DFT results

Crystal & System & Method & Remark & Result \\
\hline
freestanding (111) film of cubic-phase CeO2 (fluorite, space group Fm-3m) with a thickness of 5 cation layers & clean film held at -2% biaxial lattice strain & r2SCAN+rVV10 & this method missed its lab check & bulk-referenced out-of-plane strain between cation planes 1 and 2 (labeled from the surface, two-face average) -0.6 %; bulk-referenced out-of-plane strain between cation planes 2 and 3 (labeled from the surface, two-face average) 0.1 % \\
Pca2_1 ZrO2 (011) slab in vacuum (8 cation layers) & polar axis ∥ c, 1 × (O → N at the P+ surface, O → F at the P− surface)/38 Å² & r2SCAN+rVV10 & not checked against measurements & relaxation of the metal-layer spacing d_1,2 compared with the bulk crystal (first layer on the positive side of the polarization) -28.5 %; relaxation of the metal-layer spacing d_2,3 compared with the bulk crystal (first layer on the positive side of the polarization) 12.9 %; relaxation of the metal-layer spacing d_3,4 compared with the bulk crystal (first layer on the positive side of the polarization) -3.7 %; relaxation of the metal-layer spacing d_4,5 compared with the bulk crystal (first layer on the positive side of the polarization) 2.9 % \\
a free-standing (011) film of 8 cation layers cut from monoclinic (P21/c) Hf0.5Zr0.5O2 & Hf and Zr in alternate planes, with 1 × (O added as a peroxide) on each face per 38 Å² cell & r2SCAN+rVV10 & not checked against measurements & cation layer 1–2 spacing change vs. bulk (layer 1 on the higher-E_vac side) -12.9 %; cation layer 2–3 spacing change vs. bulk (layer 1 on the higher-E_vac side) 3.9 %; cation layer 3–4 spacing change vs. bulk (layer 1 on the higher-E_vac side) -1.5 %; cation layer 4–5 spacing change vs. bulk (layer 1 on the higher-E_vac side) 0.7 %; cation layer 5–6 spacing change vs. bulk (layer 1 on the higher-E_vac side) -1.3 %; cation layer 6–7 spacing change vs. bulk (layer 1 on the higher-E_vac side) 2.8 % \\